Calculated properties

When the (100) surface of Pb3GeTe4 (space group Pm-3m) is calculated with r2SCAN+rVV10 (remark: from the mean of two faces 0.6 eV apart; the crystal distorts in a learned potential), the electron affinity at the semilocal level is 4.02 eV and the VBM depth below vacuum (semi-local functional) is 4.40 eV. We ran r2SCAN+rVV10 on the (10-14) surface plane of BiLiS2 (space group R-3m) and found that its electron affinity at the semilocal level is 3.17 eV and its VBM depth below vacuum (semi-local functional) is 4.88 eV. When the (100) surface plane of perovskite O3VY (space group Pnma) is calculated with r2SCAN+rVV10 (remark: about 0.8 eV less on a face of like energy), the electron affinity at the semilocal level is 3.47 eV and the VBM depth below vacuum (semi-local functional) is 3.70 eV. We ran r2SCAN meta-GGA on the (001) surface plane of GeHf2O8Zr (space group I-42m) and found that its electron affinity at the semilocal level is 3.16 eV and its VBM depth below vacuum (semi-local functional) is 8.01 eV. When the (110) surface plane of SSe2TeZn4 (space group I-42m) is calculated with r2SCAN+rVV10, the electron affinity at the semilocal level is 3.85 eV and the VBM depth below vacuum (semi-local functional) is 5.80 eV. When the (110) surface plane of GaNaTe2 (space group I4/mcm) is calculated with r2SCAN+rVV10 (remark: about 1.6 eV more on a face of like energy), the electron affinity at the semilocal level is 3.48 eV and the VBM depth below vacuum (semi-local functional) is 3.95 eV. When the (0001) surface plane of Bi2Sn2Te5 (space group P-3m1) is calculated with r2SCAN+rVV10, the electron affinity at the semilocal level is 4.16 eV and the VBM depth below vacuum (semi-local functional) is 4.54 eV. When the (10-12) surface plane of AsBBa3O3 (space group P6_3/mmc) is calculated with r2SCAN+rVV10 (remark: about 0.8 eV more on a face of like energy), the electron affinity at the semilocal level is 0.39 eV and the VBM depth below vacuum (semi-local functional) is 2.14 eV. When the (11-20) surface of Mg3TeO6 (space group R-3) is calculated with r2SCAN meta-GGA (remark: about 0.6 eV more on a face of like energy), the electron affinity at the semilocal level is 2.15 eV and the VBM depth below vacuum (semi-local functional) is 6.15 eV. When the (010) surface plane of HgMg2Te3 (space group Cc) is calculated with r2SCAN+rVV10, the electron affinity at the semilocal level is 3.95 eV and the VBM depth below vacuum (semi-local functional) is 5.82 eV. When the (111) surface of Ag2HgSiSeS3 (space group Cm) is calculated with r2SCAN+rVV10, the electron affinity at the semilocal level is 5.01 eV and the VBM depth below vacuum (semi-local functional) is 5.75 eV. We ran r2SCAN+rVV10 on the (110) surface of Sn4TeS3 (space group Pmn21) and found that its electron affinity at the semilocal level is 3.75 eV and its VBM depth below vacuum (semi-local functional) is 4.32 eV. We ran r2SCAN+rVV10 on the (01-12) surface plane of F6MgSn (space group R-3) and found that its electron affinity at the semilocal level is 5.07 eV and its VBM depth below vacuum (semi-local functional) is 11.38 eV. We ran r2SCAN+rVV10 on the (11-1) surface of Ag2TeS3 (space group Cc) (remark: about 0.4 eV more on a face of like energy) and found that its electron affinity at the semilocal level is 4.24 eV and its VBM depth below vacuum (semi-local functional) is 5.53 eV. When the (010) surface plane of Ag2GeHgS4 (space group Pc) is calculated with r2SCAN+rVV10, the electron affinity at the semilocal level is 5.10 eV and the VBM depth below vacuum (semi-local functional) is 5.95 eV. When the (010) surface plane of orthorhombic CaHfO3 (space group Pnma) is calculated with r2SCAN meta-GGA, the electron affinity at the semilocal level is 0.60 eV and the VBM depth below vacuum (semi-local functional) is 5.65 eV.